bare, unpassivated (110) RuAl, surface Ru atom (bonded to 6 Al and 4 Ru, and to 2 C and Ru of the adsorbate; 0.3 Å above the adsorbate-free surface's top heavy atom; one of 2 alike) beside intact adsorbed (2,4-dimethylpentadienyl)(ethylcyclopentadienyl)ruthenium, coverage 1.00 per nm² by r²SCAN ΔSCF on r²SCAN+rVV10 geometries (remark: its lab check passed, but had no case like this; partly dissociated, with a bond stretched by over 18%) -> Ru 3d5/2 CLS relative to the substrate component 0.55 eV, initial-state contribution to the substrate-referenced ruthenium 3d5/2 binding-energy shift 0.60 eV, core-hole screening contribution to the Ru 3d5/2 BE shift relative to the substrate signal -0.05 eV